Calculated properties

Compound  System  Functional  Remark  Doublet–quartet electronic energy gap (E_D − E_Q) [eV]
gaseous MoF2Cl2⁻  quartet, anion of: dichlorodifluoromolybdenum  B2GP-PLYP-D3(BJ)//ωB97X-D3(BJ)  the doublet is spin-contaminated, so the true gap may differ much  0.54
gaseous Co(acac)⁻  quartet, anion of: (acetylacetonato)cobalt  ωB97M-V//ωB97X-D3(BJ)  the doublet is spin-contaminated, so the true gap may differ much  0.34
gaseous WOBr  name: bromooxotungsten  r2SCAN-D4//ωB97X-D3(BJ)  the doublet is spin-contaminated, so the true gap may differ much  0.38
gaseous CoOBr2  name: dibromooxocobalt  PBE0-D3(BJ)//ωB97X-D3(BJ)  the doublet is spin-contaminated, so the true gap may differ much  0.51